## Ca2NiRh4B4 [Fmmm]
DFT-r2SCAN results
elastic shear modulus: 95 GPa
Young modulus: 239 GPa

## KNdW2O8 [C2/m]
DFT-HSE06 results
ε(0): 12.5

## AlF3 (aluminium fluoride) [Cmcm]
DFT-r2SCAN results
elastic shear modulus: 67 GPa
Young modulus: 140 GPa

## La5In2 [Ibam]
r2SCAN+rVV10, for the best-conducting or the mean polarisation results
lowest plasmon energy ħω_p (highest-conductivity or averaged polarization): 11.18 eV